Nd2O3 (P-3m1) was studied in PBEsol, where its energy to lift an f electron into the empty bands, in the Hubbard-I limit equals 6.0 eV.

CsRbSmYS4 (Pmma) was studied in PBEsol, where its energy to lift an f electron into the empty bands, in the Hubbard-I limit equals 6.6 eV.